Calculated properties

r2SCAN predicts that lutetium replacing scandium (Lu_Sc) in a sheet of ScOBr (1/8 substitution) has a VBM depth below vacuum of 7.60 eV.

AM05 predicts that the (11-20) surface of CsIF6 in R-3 (4.1 Å film) has a VBM depth below vacuum of 7.34 eV.

LDA gives the (100) surface of K2HOBr in P21/m (6.3 Å film) a VBM depth below vacuum of 4.78 eV.

HSE06 predicts that a (010) slab of orthorhombic CoAgF4 in #65 (d_slab = 10.9 Å) (remark: not the ground state) has a VBM depth below vacuum of 8.50 eV.

GAM predicts that the (001) surface of CsZnBr3 in C2/m (17.4 Å film) has a VBM depth below vacuum of 6.24 eV.

vdW-DF-cx gives a (100) slab of monoclinic GaSc3Y2N6 in #12 (d_slab = 13.7 Å) a VBM depth below vacuum of 2.79 eV.

PBEsol predicts that a (101) slab of scheelite-type VYO4 in #88 (d_slab = 4.6 Å) has a VBM depth below vacuum of 6.98 eV.

HSE06 gives a (100) slab of tetragonal Zn2MgSSe2 in #119 (d_slab = 9.9 Å) a VBM depth below vacuum of 6.55 eV.